amorphous HfO2 with 6.7 OH/nm², band of the bend of OH bonded to two Hf (mixed with the symmetric Hf-O stretch of OH bonded to two Hf; the 5th highest in wavenumber of 5 such; 2 modes per cell) at the reacting site before the step O-H* + MoO2Cl2 → O-MoO2Cl* + HCl, 1.2 nm² cell
functional: PBEsol
remark: such values missed their lab check in r2SCAN+rVV10; one small patch, and a learned potential made the glass; less sure, as it couples to atoms that were held
harmonic vibrational frequency (intensity-weighted average): 450 cm^-1

the reaction Ru(dmbd)(CO)3* → Ru(dmbd)(CO)2* + CO* on Al-terminated RuAl(100) precovered with 4.3 C2H5 per nm², 1.61 nm² cell, dmbd: 2,3-dimethylbutadiene
functional: rev-vdW-DF2
remark: this method missed its lab check on clean surfaces' barriers; the saddle has no imaginary mode on a rigid slab; it binds differently on the clean surface
coverage-induced shift of the transition-state energy from its clean-surface value, both relative to the gas phase: 1.10 eV

atomic Cl adsorbed on Co/Si-terminated CoSi(100) precovered with 2.6 acac per nm², 1.56 nm² cell, acac: acetylacetonate
functional: RPBE//rev-vdW-DF2
remark: the same calculation in rev-vdW-DF2 missed its lab check on clean surfaces; the clean surface's cell may differ in width
change in adsorption energy relative to the clean surface (positive = weaker binding): 0.35 eV

bare (111)-oriented copper surface, Co atom (bonded to 4 C, and to 3 Cu of the surface; one of 2 alike) of intact adsorbed dicobalt hexacarbonyl tert-butylacetylene, coverage 0.67 per nm²
functional: r2SCAN+rVV10
remark: partly dissociated, with a bond stretched by over 18%
min. Co-C bond distance: 1.75 angstrom
longest Co–C bond: 2.17 angstrom
shortest Co–Cu bond length to the surface: 2.44 angstrom
longest adsorbate–surface Co–Cu bond: 2.58 angstrom
height h above the top non-H atom of the adsorbate-free slab: 2.1 angstrom

amorphous Ga-Zn oxide (Ga:Zn = 1:5), Zn atom (bonded to 4 O at 1.93 to 2.02 Å), defect-free, quenched sample 7
functional: HSE06 on r2SCAN geometries
remark: such values missed their lab check; a learned potential made the glass; the sign means little, as η is near 1
QCC C_Q for Zn-67: -17.6 MHz

zincblende Si0.5Ge0.5, Au incorporated on the Si sublattice (AuSi), an ordered alloy, charge 0, spin 1/2, about Cs symmetry, nucleus: Ge with 3 Si at 2.38 to 2.41 Å and 1 Au at 2.51 Å, with the most spin, mean of 2 alike
functional: HSE06
remark: not the lowest state that a search found; the ground state is unsure; sensitive to the k-mesh; rough, as it's sensitive to the k-mesh; the isotropic part lacks core polarization
isotropic hyperfine coupling A_iso of the ⁷³Ge nucleus: -39.6 MHz
⁷³Ge dipolar hyperfine constant T (A∥ = a_iso + 2T): -10.7 MHz

amorphous Ga-Zn-O with Ga:Zn = 5:1, Ga atom (bonded to 5 O; 2.48 Å from the defect) at an O vacancy holding two H (charge +2; as one H on metal and a hydroxyl; the missing O was bonded to 3 Ga; nearest metals Ga at 1.9 Å, Ga at 2.0 Å, Ga at 2.1 Å, Zn at 3.0 Å and Ga at 3.1 Å)
functional: r2SCAN
remark: not checked against measurements; a learned potential made the glass; without the cell's charged background, about 0.2 eV higher per unit of positive charge; with the core hole its sign may differ
initial-state ΔBE(Ga 1s) vs. the Ga mean in the defect-free film: -0.04 eV
initial-state ΔBE(Ga 1s) vs. the same atom without the defect: 0.01 eV

N on O's site near the interface of amorphous Al2O3 on amorphous InGaZnO4, 0.2 Å into the amorphous InGaZnO4 from interface 1
functional: TASK
remark: one site in one model; includes a wider rearrangement of the stack; its depth differs with its charge; the same calculation in HSE06 missed its lab check
trap energy ET − EV for the +5/+4 transition, with respect to the a-InGaZnO4 valence band: 1.43 eV
trap energy ET − EV for the +5/0 transition, with respect to the a-InGaZnO4 valence band: 1.33 eV
trap energy ET − EV for the +4/-1 transition, with respect to the a-InGaZnO4 valence band: 1.29 eV

ordered Mg0.5Zn0.5O (space group Pmc21, orthorhombic), Na incorporated on the Zn sublattice (NaZn), an ordered alloy
functional: HSE06
remark: not checked against measurements
PL FWHM (300 K, electron capture, initial charge 0): 0.60 eV

Y-for-W substitution in amorphous W2C, mean over sites
functional: RPBE on r2SCAN geometries
remark: not checked against measurements; a learned potential made the glass; sites were chosen for an easy hop of the host's atom
dopant–vacancy pair binding energy, adjacent W vacancy, positive if attractive: 0.69 eV

Si(110) with an overlayer of SiO2, O atom (bonded to 2 Si at 1.64 Å with an angle of 124°; 2.7 Å from the defect's centre; 3.6 Å into the amorphous SiO2 from the interface) at a Si dangling bond (backed by three O) with added OH (charge 0; 4.5 Å into the amorphous SiO2 from the interface) in a stack
functional: HSE06 ΔSCF
remark: atoms' shifts narrowly missed their lab check; one small model of the interface
O 1s CLS vs. mean BE inside defect-free a-SiO2: 0.14 eV

hydrogen interstitial near the heterointerface of an amorphous La2O3 film on amorphous HfO2, 0.7 Å into the amorphous La2O3 from interface 1, bonded to 1 O at charge +1, bonded to 1 Hf + 2 La at charge -1, Fermi level at the VBM of amorphous La2O3, against H2 molecules
functional: HSE06
remark: one site in one model; its depth differs with its charge; not checked against measurements
defect formation energy in charge state +1: -2.35 eV